DFT results

## Nb5VW4 (P4/mmm, tetragonal)
DFT (PBEsol) results
lowest optical phonon at the zone centre (negative if imaginary): 39.33 cm⁻¹

## Sn2BiSbSe5 (Cm, monoclinic)
SevenNet-0 (machine-learned potential) results
lowest optical phonon at the zone centre (negative if imaginary): -54.56 cm⁻¹

## SrRh2Ga2 (P4/nmm, tetragonal)
DFT (PBEsol) results
lowest optical phonon at the zone centre (negative if imaginary): 49.53 cm⁻¹

## BaSbAsO6 (P312)
MACE-MPA-0 (machine-learned potential) results
lowest optical phonon at the zone centre (negative if imaginary): 88.46 cm⁻¹

## Sc5GeS4 (I4/m, tetragonal)
PET-OMat-S (machine-learned potential) results
lowest optical phonon at the zone centre (negative if imaginary): 115.2 cm⁻¹

## VCr2Mn (F-43m)
DFT (PBEsol) results
lowest optical phonon at the zone centre (negative if imaginary): 237.1 cm⁻¹

## CrMnRuAs (F-43m, cubic)
DFT (PBEsol) results
remark: doubtful
lowest optical phonon at the zone centre (negative if imaginary): 200.2 cm⁻¹

## Ti5Ru4Rh (P4/mmm, tetragonal)
DFT (PBEsol) results
lowest optical phonon at the zone centre (negative if imaginary): 69.50 cm⁻¹

## SrSbO2Cl (Cmcm)
SevenNet-0+D3(BJ) (machine-learned potential) results
lowest optical phonon at the zone centre (negative if imaginary): 93.35 cm⁻¹

## Ta2Co3Au2 (R-3m, rhombohedral)
DFT (PBEsol) results
lowest optical phonon at the zone centre (negative if imaginary): 86.55 cm⁻¹

## Zr5Ru (C2/m, monoclinic)
PET-OMat-S (machine-learned potential) results
lowest optical phonon at the zone centre (negative if imaginary): 80.43 cm⁻¹

## MoCo2Ni (I-4m2)
EAM (force field) results
lowest optical phonon at the zone centre (negative if imaginary): 137.2 cm⁻¹

## W5S7Se3 (Cm, monoclinic)
PET-OMat-S+D3(BJ) (machine-learned potential) results
lowest optical phonon at the zone centre (negative if imaginary): 51.96 cm⁻¹

## Ta2MoGe2Si4 (C2)
DFT (PBEsol) results
lowest optical phonon at the zone centre (negative if imaginary): 114.9 cm⁻¹

## Hf3Zr2S5Se5 (Cm, monoclinic)
PET-OMAD-S+D3(BJ) (machine-learned potential) results
lowest optical phonon at the zone centre (negative if imaginary): 45.30 cm⁻¹

## Co2In3 (P-3m1, trigonal)
DFT (PBEsol) results
lowest optical phonon at the zone centre (negative if imaginary): 114.7 cm⁻¹